{"compound": "SrRuGe3", "space_group": "I4mm", "system": "(100) surface, 13.3 Å film", "method": "HISS", "E_vac − EF [eV]": 3.85}
{"compound": "Ba3Ru2BiO9", "space_group": "P-3m1", "method": "HSE", "DOS within ~0.4 eV of EF [states/eV per atom]": 0.443}
{"compound": "FrZnAs", "space_group": "P-6m2", "method": "GGA-PBEsol", "DOS within ~0.4 eV of EF [states/eV per atom]": 0.074}
{"compound": "monoclinic Ca5ZnO6", "space_group": "No. 12", "system": "Hg_{Zn} defect, 1 in 4", "method": "DD-PBE0", "calculated widest band gap in the vicinity of the Fermi level [eV]": 5.004, "calculated energy gap between occupied and unoccupied states [eV]": 5.004}
{"compound": "tetragonal La2Cu4Ga3Sn", "space_group": "No. 115", "system": "Cu_{Ga} (q = 0) defect (4-fold site), 30-atom cell", "method": "r²SCAN", "DOS within ~0.4 eV of EF [states/eV per atom]": 0.516}
{"compound": "HfPt3S8", "space_group": "C2/m", "system": "Al substituting for Pt (site 2 of 2), 1 in 9", "method": "r²SCAN+D3(BJ)", "remark": "doubtful", "net μ_spin per cell [μB]": 0.283, "largest on-site spin moment [μB]": 0.053}
{"compound": "(001)-oriented orthorhombic HfCrAl4 surface", "space_group": "No. 51", "system": "6.6 Å film", "method": "HSE", "calculated VBM–CBM gap [eV]": 0.00}
{"compound": "ScNi2Sb", "space_group": "P63/mmc", "method": "PET-OMat-S (machine-learned potential)", "cell volume per atom [Å^3/atom]": 16.0}
{"compound": "tetragonal W4Os8Ga3Sn", "space_group": "No. 139", "method": "r²SCAN", "remark": "doubtful: it includes the strain energy of another functional's geometry", "formation energy [eV atom⁻¹]": 0.10}
{"compound": "monoclinic Ti3Co2Ni", "space_group": "No. 15", "method": "vdW-DF2", "calculated VBM–CBM gap [eV]": 0.00}
{"compound": "PdNiSn", "system": "(010) surface slab, about 9 Å thick (on the ordered crystal's own axes), with Ag for the outermost Pd", "method": "vdW-DF-cx", "E_vac − EF [eV]": 4.28}
{"compound": "trigonal PtAuGa2", "space_group": "No. 164", "system": "Pd_{Au} defect, 1 in 9", "method": "HSE", "DOS within ~0.4 eV of EF [states/eV per atom]": 0.297}
{"compound": "NiPS", "space_group": "Pca21", "method": "LDA", "DOS within ~0.4 eV of EF [states/eV per atom]": 0.576}
{"compound": "(111)-oriented L12 YPd3 surface", "system": "4.7 Å film", "method": "r²SCAN+SOC", "calculated VBM–CBM gap [eV]": 0.00, "experimental value": "bulk YPd3 (Pm-3m): band gap 0 eV (a metal, no gap)"}
{"compound": "(110)-oriented orthorhombic Pt3Ag7 surface", "space_group": "No. 25", "system": "4.6 Å film", "method": "PET-OMAD-S (machine-learned potential)", "E_surf [J/m^2]": 1.18}
{"compound": "orthorhombic AuIn3SnSb", "space_group": "No. 25", "system": "Bi_{Sn} defect, 1 in 4", "method": "r²SCAN+D3(BJ)", "remark": "doubtful: it includes the strain energy of another functional's geometry", "substitutional energy [eV]": -0.10}
{"compound": "monoclinic Cs2TiF4Cl2", "space_group": "No. 12", "method": "GW (G0W0 from r²SCAN)", "calculated widest band gap in the vicinity of the Fermi level [eV]": 7.358, "calculated energy gap between occupied and unoccupied states [eV]": 7.358}
{"compound": "cubic MgPtTe", "space_group": "No. 216", "system": "Mg_{Pt} (q = 0) defect, 24-atom cell", "method": "LAK", "DOS within ~0.4 eV of EF [states/eV per atom]": 0.268}
{"compound": "NbV4Mn5", "space_group": "P4/mmm", "system": "(101) surface, 11.3 Å film", "method": "HSEsol", "DOS within ~0.2 eV of EF [states/eV per atom]": 0.319}
{"compound": "CoPt5Ni6", "space_group": "Immm", "method": "r²SCAN", "length of lattice vector a [angstrom]": 3.761, "b [angstrom]": 7.204, "c-axis length [angstrom]": 11.30, "crystal density [g cm⁻³]": 15.04, "average nearest-neighbor distance ⟨dNN⟩ [angstrom]": 2.565, "separation of the closest pair of atoms [angstrom]": 2.527}
{"compound": "(11-20)-oriented rhombohedral AgSb3 surface", "space_group": "No. 166", "system": "12.6 Å film", "method": "HSE", "E_vac − EF [eV]": 4.50}
{"compound": "Cd2ZnSeTe2", "space_group": "Cmc21", "system": "(010) surface, 11.4 Å film", "method": "GGA-PBEsol", "E_surf [J/m^2]": 0.27}
{"compound": "(010)-oriented orthorhombic RaSrCdSb2 surface", "space_group": "No. 36", "system": "9.4 Å film", "method": "HSE", "calculated lowest direct band-gap energy E_dir [eV]": 0.899}
{"compound": "Cu6Al", "space_group": "R-3m", "system": "(11-20) surface, 3.9 Å film", "method": "r²SCAN", "DOS within ~0.2 eV of EF [states/eV per atom]": 0.364}
{"compound": "hexagonal Ba3Ga2Al3", "space_group": "No. 194", "system": "Li_{Ga} defect, 1 in 8", "method": "r²SCAN", "substitutional energy [eV]": 1.41}
{"compound": "(010)-oriented monoclinic Pd5Au surface", "space_group": "No. 12", "system": "16.6 Å film", "method": "r²SCAN+SOC", "remark": "doubtful", "DOS within ~0.2 eV of EF [states/eV per atom]": 1.810}
{"compound": "orthorhombic Ta3O7F", "space_group": "No. 65", "method": "HSE", "calculated VBM–CBM gap [eV]": 3.79}
{"compound": "orthorhombic MgZn2S3", "space_group": "No. 36", "method": "MACE-MPA-0 (machine-learned potential)", "cell volume per atom [Å^3/atom]": 21.2}
{"compound": "(110)-oriented tetragonal FePt2 surface", "space_group": "No. 139", "system": "9.6 Å film", "method": "GGA-PBEsol", "average nearest-neighbor distance ⟨dNN⟩ [angstrom]": 2.584, "film thickness (nucleus to nucleus) [angstrom]": 7.614, "separation of the closest pair of atoms [angstrom]": 2.565}
{"compound": "Al5Ge", "space_group": "Cmmm", "system": "neutral Ge-on-Al antisite (site 3 of 3), 36-atom cell", "method": "optB86b-vdW", "DOS within ~0.4 eV of EF [states/eV per atom]": 0.404}
{"compound": "Ca3PdCu", "system": "(010) surface slab, about 8 Å thick (on the ordered crystal's own axes), with Sr for the outermost Ca", "method": "HSE", "remark": "doubtful: this k-mesh is coarse for a metal", "E_vac − EF [eV]": 2.77}
{"compound": "hexagonal Hf4CuGaC2", "space_group": "No. 187", "system": "Ga_{Hf} (q = 0) defect (site 2 of 2), 32-atom cell", "method": "HSE", "DOS within ~0.4 eV of EF [states/eV per atom]": 0.357}